compound & space group & case & experiment & method & remark & result \\
\hline
Sc$_3$C$_2$ & P-3m1, no. 164 & neutral V$_{\mathrm{Sc}}$ defect (3-fold site), 35-atom cell, C-rich & - & DFT-LDA & doubtful: it includes the strain energy of another functional's geometry & formation energy 4.14 eV \\
KCl3 & P-1 & (001) surface, 7.6 Å film & - & r²SCAN & - & electron affinity 4.29 eV \\
germanium disulphide & I-42d, no. 122 & Mn$_{\mathrm{Ge}}$ defect, 1 in 10 & undoped GeS2 (amorphous, glass): optical gap 3.2 eV (approximate) & r²SCAN & - & calculated widest gap near the Fermi level 0.612 eV; calculated gap between filled and empty levels 0.000 eV \\
CdSn$_4$Se$_5$ (100) & I4/m, no. 87 & 9.3 Å film & - & r²SCAN & - & mean distance to the nearest neighbour 2.733 Å; distance between the film's outermost nuclei 8.697 Å; shortest distance between two atoms 2.702 Å \\